Calculated properties

| compound | symmetry | functional | r2SCAN high-frequency relative permittivity |
|---|---|---|---|
| thorium oxide selenide | P4/nmm | r2SCAN meta-GGA | 7.52 |